Calculated properties

Task: estimate the PBE+D3(BJ) result for Hf3S5Se (space group P3m1, No. 156).
Answer: hole mass (harmonic mean over directions) 0.302 m_e, shear modulus (Hill average) 28.37 GPa, Young's modulus (Hill average) 68.74 GPa, elastic constant C11 142.5 GPa and elastic constant C12 26.82 GPa

Task: estimate the DFT (r2SCAN) result for Pb2CuTeO6 (space group I4/m, No. 87) (remark: doubtful).
Answer: hole mass (harmonic mean over directions) 1.054 m_e

Q: What does PET-MAD-S 1.6 (machine-learned potential) give for YSc6InN8 (space group C2/m, No. 12)?
A: The shear modulus (Hill average) is 141.1 GPa and the Young's modulus (Hill average) is 336.3 GPa.

Q: What does DFT-PBE give for TiMoCo4 (space group F-43m)?
A: The density of states within about 0.2 eV of the Fermi level is 1.775 states/eV per atom, the spin polarisation near the Fermi level is -5.42 % and the largest spin moment on one atom is 0.298 μB.

Task: estimate the DFT-PBE result for Mn2GaAl2Ge (space group P4mm, No. 99) (-0.8% biaxial strain in the (001) plane).
Answer: strain normal to the (001) plane 0.419 %

Task: estimate the DFT-PBEsol result for Ge2Sb2SeTe4 (space group Cm, No. 8) (+0.8% biaxial strain in the (001) plane).
Answer: energy relative to the unstrained cell 1.055 meV/atom and mean in-plane stress, positive in tension 0.816 GPa

Q: What does PBE+D3 give for a sheet of Bi2Te3 (+1% biaxial strain in its plane)?
A: The electron affinity is 4.61 eV.

Task: estimate the HSE06@PBE result for LaLuAl2O6 (space group P4/mmm) (at 10 GPa).
Answer: theoretical smallest direct gap 5.505 eV

Q: What does WC give for cubic perovskite BTO (remark: doubtful: it includes the strain energy of another functional's geometry)?
A: The energy relative to the Amm2 structure is 3.54 meV/atom.

Q: What does PET-OMAD-S (machine-learned potential) give for MgCu3S2Se2 (space group P3m1, No. 156)?
A: The formation energy is -0.36 eV per atom.

Task: estimate the PET-OMat-S (machine-learned potential) result for Ga2AlBAs4 (space group R3m, No. 160).
Answer: lowest optical phonon at the zone centre (negative if imaginary) 51.57 cm⁻¹

Q: What does PET-OMAD-S+D3(BJ) (machine-learned potential) give for Ga5Al3Se8 (space group P3m1, No. 156) (remark: without LO-TO splitting)?
A: The highest zone-center phonon frequency is 416 cm⁻¹.